First-principles data

Formula, Symmetry, Theory, E_f [eV/atom]
copper indium aluminum selenide (Cu2InAlSe4), "I-4, tetragonal", HSEsol, -0.70
PbCd7Be8O16, I-4, r2SCANh, -1.98
N1 O1 Zr3, "C2/m, monoclinic", r²SCAN, -1.90
As2 Cu1 Ga3 Se2, "P-4m2, tetragonal", r2SCANh, -0.55
monoclinic CuNb2O6, P21/c, HSE06, -2.30
cubic BaNbO3, -, HSE06, -2.90
Ti6InBi intermetallic, "Pm-3, cubic", r²SCAN, -0.20
kesterite copper zinc germanium selenide, -, HSE06+D3, -0.45